{"compound": "hexagonal Ag3Zn4", "space_group": "P63/m", "method": "r²SCAN", "electric field gradient V_zz at Ag [×10²¹ V/m²]": -1.31, "asymmetry parameter η of the Ag EFG tensor": 0.81}
{"compound": "Ca2LaNi6Zn9", "space_group": "P6/mmm", "method": "r²SCAN", "ρλ product along the least favorable axis [×10⁻¹⁶ Ω m²]": 19.3}
{"compound": "tetragonal Y2FeZn", "space_group": "P4/mmm", "method": "r²SCAN", "average Y Bader charge [e]": 1.41, "average Fe Bader charge [e]": -1.49, "average Zn Bader charge [e]": -1.33}
{"compound": "HoZnSn2", "space_group": "P4/nmm", "method": "r²SCAN", "modulus of rigidity (G) [GPa]": 35.2, "E-modulus [GPa]": 90.3, "Poisson's ratio": 0.28, "crystal density [g/cm3]": 8.50, "modulus of hydrostatic compression [GPa]": 68.3, "elastic anisotropy (universal index)": 0.32}
{"compound": "EuTiO3Cl", "space_group": "C2/m", "method": "r²SCAN", "average volume of europium atoms by Bader partitioning [Å3]": 15.7, "average volume of titanium atoms by Bader partitioning [Å3]": 7.0, "average volume of oxygen atoms by Bader partitioning [Å3]": 13.8, "average volume of chlorine atoms by Bader partitioning [Å3]": 28.1}
{"compound": "triclinic AgZnF5", "space_group": "P-1", "method": "r²SCAN", "elastic constant C24 [GPa]": -8.9, "elastic constant C25 [GPa]": -14.9, "elastic constant C26 [GPa]": 18.5, "elastic constant C34 [GPa]": -5.1, "elastic constant C35 [GPa]": -1.0, "elastic constant C36 [GPa]": 3.1}
{"compound": "cubic Ca4Cu", "space_group": "Pm-3m", "method": "r²SCAN", "average Ca Bader charge [e]": 0.81, "average Cu Bader charge [e]": -3.25}
{"compound": "monoclinic Ca2MgGa3", "space_group": "Cm", "method": "r²SCAN", "density of electronic states at ε_F [per eV per atom]": 0.30}
{"compound": "monoclinic La6Si2AsTe3", "space_group": "C2/m", "method": "r2SCAN+rVV10", "reflectance at a wavelength of 450 nm [%]": 34, "reflectance at a wavelength of 550 nm [%]": 32, "reflectance at a wavelength of 633 nm [%]": 28, "reflectance at a wavelength of 650 nm [%]": 28}
{"compound": "GaC5NH5I3", "space_group": "P-1", "method": "HSE06", "computed VBM–CBM gap [eV]": 3.87}
{"compound": "tetragonal ordered Mg0.25Zn0.75Au", "space_group": "P4/mmm", "method": "r²SCAN", "average volume of magnesium atoms by Bader partitioning [Å3]": 5.4, "average volume of gold atoms by Bader partitioning [Å3]": 21.9, "average volume of zinc atoms by Bader partitioning [Å3]": 11.7}
{"compound": "La2AgAu3Zn4", "space_group": "P-4m2", "method": "r²SCAN", "real permittivity ε′ at 633 nm": -9.2, "imaginary part of the relative permittivity at 633 nm": 12}